gas-phase oxidative addition Ru(cymene) + HBr → RuH(cymene)Br, cymene: p-cymene
functional: r²SCAN-D4//ωB97X-D3(BJ) (ωB97X-V for some structures)
remark: the same calculation in ωB97M-V missed its lab check on activation energies; spin-contaminated
298 K activation enthalpy for the singlet channel measured from the separated-reactant asymptote: -33.7 kJ mol⁻¹

O-atom transfer PtCl2(CO)2(g) + N2O(g) → PtOCl2(CO)2(g) + N2(g)
functional: CCSD(T)//ωB97X-D3(BJ)
remark: the same calculation in ωB97M-V missed its lab check on activation energies; a lower saddle may exist; strong spin-orbit coupling is left out; a far lower saddle may exist; its basis overbinds saddles with such heavy atoms, so the barrier is probably too low
TS enthalpy relative to isolated reactants (triplet surface, T = 298 K): 325.9 kJ mol⁻¹

MoI4 + N2H4 → Mo(NH2NH)I3 + HI (gas-phase protonolysis)
functional: PW6B95-D3(BJ)//ωB97X-D3(BJ)
remark: the same calculation in ωB97M-V missed its lab check on activation energies; the saddle lies below the separated products
TS enthalpy relative to isolated reactants (triplet surface, T = 298 K): -3.1 kJ mol⁻¹

gas-phase oxidative addition of H2O to Pt(CH2CHCH2)2 to form PtH(CH2CHCH2)2(OH)
functional: r²SCAN-D4//ωB97X-D3(BJ)
remark: the same calculation in ωB97M-V missed its lab check on activation energies; part of the path wasn't followed, so the barrier may be higher
298 K activation enthalpy for the singlet channel measured from the separated-reactant asymptote: 164.8 kJ mol⁻¹